Simulation summary

compound & symmetry & case & theory & remark & electron work function [eV] \\
\hline
Mn$_{2}$Fe & C2/c & (001) surface plane, 7.8 Å thick & vdW-DF-cx & - & 4.9 \\
Sc2C & R-3m & (11-20) surface, 13.2 Å film & BEEF-vdW & - & 3.0 \\
MgLaCuGa$_{2}$ & I$\bar{4}$m2 & (100) surface plane, 8.5 Å thick & HSE06 & - & 3.1 \\
Ti$_{3}$MoIr$_{2}$ & Cmmm & (100) surface plane, 6.5 Å thick & SG4 & - & 4.6 \\
Ag$_{8}$Al & I4/mmm & (001) surface plane, 8.1 Å thick & SG4 & - & 4.2 \\
CsCO$_{3}$ & R$\bar{3}$c & (11$\bar{2}$0) surface plane, 11.9 Å thick & r2SCAN+D3(BJ) & - & 6.0 \\
MgGa$_{12}$ & Im$\bar{3}$ & (001) surface plane, 3.9 Å thick & PBEsol & - & 4.3 \\
Yb$_{5}$Si$_{3}$ & P6$_{3}$/mcm & (10$\bar{1}$1) surface plane, 7.1 Å thick & r2SCAN & doubtful: the cells may differ in a second way, such as a distortion that only some of them made, so their differences needn't come from the stated change & 3.2 \\
Sc$_{6}$Au$_{5}$Ga & Cmmm & (010) surface plane, 7.1 Å thick & r2SCAN+SOC & - & 3.8 \\
Sc3PdGa2 & P4/mmm & (101) surface, 6.3 Å film & PBEsol & - & 3.9 \\
HfZrMo & I4mm & (100) surface plane, 8.4 Å thick & HSE06 & - & 3.2 \\
La$_{6}$GeSe$_{5}$ & C2/m & (010) surface plane, 12.8 Å thick & r2SCAN & - & 2.3 \\